Calculated properties

r2SCAN+rVV10//rev-vdW-DF2 gives CH2CH(O)CHCH adsorbed on Mo(110) (remark: the same calculation in rev-vdW-DF2 missed its lab check) a ΔEf (vs. CH4(g), H2O(g), H2(g)) of 2.29 eV.

r2SCAN-D4//ωB97X-D3(BJ) gives dissociative electron ionisation of an isolated TiCl2(OH)2 molecule into TiCl(OH)2⁺, atomic chlorine and 2 outgoing electrons (remark: not checked against measurements) a 0 K thermochemical threshold energy of 12.04 eV.

HSE06-D3(BJ)//r2SCAN+rVV10 predicts that the reaction O-H* + hexyne → O-(hexyne·H)* (hexyne = 3-hexyne) on amorphous TiO2 with 4.1 OH per nm² (1.46 nm² cell) (remark: not checked against measurements; one patch of a glass that a learned potential made) has a reaction energy before product desorption, relative to the separated reactants of -1.47 eV.

scalar-relativistic r2SCAN gives an isolated system of one neutral gold atom and one neutral bismuth atom (lowest electronic state identified) a highest occupied one-electron energy level at an internuclear separation of 1 Å of -6.69 eV, a highest occupied one-electron energy level at an internuclear separation of 1.1 Å of -6.37 eV, a highest occupied one-electron energy level at an internuclear separation of 1.2 Å of -5.65 eV, a highest occupied one-electron energy level at an internuclear separation of 1.3 Å of -5.04 eV, a highest occupied one-electron energy level at an internuclear separation of 1.4 Å of -5.27 eV and a highest occupied one-electron energy level at an internuclear separation of 1.5 Å of -5.52 eV.

r2SCAN+rVV10 gives Cu_3 on ML 1T-PtSe2 (lowest-energy structure found, unreacted with the surface) (remark: this method missed its lab check; rests on an intact structure that is metastable against reacting with the surface) an energy per atom to break the cluster up completely into isolated adatoms on the surface of 0.28 eV, an energy required to detach a single atom from the cluster onto the bare surface as an isolated adatom of 0.62 eV, an E/atom above the bulk metal of 1.73 eV and a cluster binding energy per atom with respect to atoms in vacuum (> 0 if bound) of 2.41 eV.

ωB97M-V/C-PCM//B3LYP-D4 predicts that HF-induced splitting of Ge(GeH3)2(OH)-SiH3 (SiGe model cluster) at its Ge–Si bond under aqueous conditions (reactants plus 3 explicit H2O, etchant conc. 1 M, direct non-adduct route) (remark: this method missed its lab check; ωB97M-V's barriers for Ge and SiGe are far above those from measured etch rates) has a Gibbs free energy of activation ΔG‡ at 25 °C for the greatest climb from the reactants or any previously reached minimum of 165.8 kJ mol⁻¹ and a log10 k (Eyring, per bond, k in s⁻¹, 25 °C, 1 M etchant) of -16.2.

r2SCAN on r2SCAN+rVV10 geometries gives a surface Ir atom (bonded to 9 Ir, and to Al of the adsorbate; level with the adsorbate-free surface's top heavy atom; one of 2 alike) beside reacted AlHMe2 (split into CH3Al (on Ir), H (on Ir) and CH3 (on Ir)) on uncovered (111) face of iridium (θ = 0.98 nm⁻²) (remark: other products may be lower) an initial-state Bader charge of Ir (no core hole) of -0.49 e and a Bader charge of Ir with the core hole (hole charge included) of -0.59 e.

rev-vdW-DF2//r2SCAN+rVV10 gives bis(tert-butylimido)bis(dimethylamido)molybdenum adsorbed on a full inhibitor layer of 3-hexyne (bound by hexyne → C6H9* + ½ H2; 3.4 per nm²), less one molecule per cell, on clean (110) facet of W (1.48 nm² surface unit cell) (remark: not checked against measurements) a molecular adsorption energy, E(surface + molecule) − E(surface) − E(molecule) of -0.78 eV.

PBE0-D3(BJ)/SMD//B3LYP-D4 with no outer waters gives the aqueous-phase ligand exchange between [MoF5(H2O)] and F⁻ yielding [MoF6]⁻ + H2O (remark: the same calculation in ωB97M-V/SMD missed its lab check; the method's mean absolute error on like measurements is 8.8 log units) a log stability constant (log₁₀ K) at 25 °C of 24.4.

ωB97M-V//ωB97X-D3(BJ) predicts that dissociative electron attachment to gas-phase SeBr2 yielding Br⁻ and SeBr (remark: not checked against measurements) has a 0 K thermochemical threshold energy of -1.34 eV.

rev-vdW-DF2 gives the reaction HCl* + O* → OH* + Cl* on Si-terminated C49-TiSi2(021) (axes a < c < b) (remark: this method missed its lab check; the top lies below the separated reactants or products) an activation energy relative to the separately adsorbed reactants of -0.03 eV.

ωB97M-V//ωB97X-D3(BJ) gives HfCl3(NH3)⁺ formation from gaseous HfCl4(NH3)⁺ by neutral loss of Cl (remark: not checked against measurements) a fragmentation energy at 0 K of 0.99 eV.

HSE06 hybrid DFT gives an Au–C defect pair (AuSi–CSi) in diamond cubic Si (Fd-3m) (charge -1, spin 1, about C3v symmetry, nucleus: Si with 4 Si at 2.36 to 2.37 Å, 5.97 Å from the atom with the most spin, mean of 6 alike) (remark: the isotropic part lacks core polarization) a Fermi-contact hyperfine coupling a for silicon-29 of -14.4 MHz and a ²⁹Si anisotropic HFCC A_aniso (A∥ = A_iso + 2A_aniso) of -2.18 MHz.

harmonic transition-state theory on optB88-vdW//rev-vdW-DF2 predicts that the reaction Si(CH3)2* → SiCH3* + CH3* on Cu(111) (remark: the same calculation in rev-vdW-DF2 missed its lab check on barriers) has a log10(kf/s⁻¹) at 200 °C of 1.0, a log10(kf/s⁻¹) at 300 °C of 3.0, a log10(kf/s⁻¹) at 400 °C of 4.4 and a log10 of the reverse rate coefficient in s⁻¹ per surface site at 300 °C, for unit coverages of the reacting species of 9.6.

HSE06 on r2SCAN geometries predicts that an O atom (bonded to 2 Ga and 1 Zn at 1.81 to 2.05 Å) in amorphous multicomponent oxide with In, Ga and Zn cations in a mole ratio of 1:3:2 (non-defective cell, melt-quench realization 2) (remark: such values missed their lab check; a learned potential made the glass; the sign means little, as η is near 1) has a NQCC C_Q for ¹⁷O of 4.40 MHz.

r2SCAN+rVV10//rev-vdW-DF2 gives the reaction Ru(cymene)(tmm)(g) + 38 O3(g) → Ru(s) + 14 CO2(g) + 38 O2(g) + 10 H2O(g) (cymene: p-cymene, tmm: trimethylenemethane) (remark: this method missed its lab check, putting depositions too far uphill) a ΔE_elec of reaction of -146.51 eV, a Gibbs reaction energy at 200 °C, all gases at 1 bar each of -161.83 eV, a Gibbs reaction energy at 300 °C, all gases at 1 bar each of -165.15 eV and a Gibbs reaction energy at 400 °C, all gases at 1 bar each of -168.39 eV.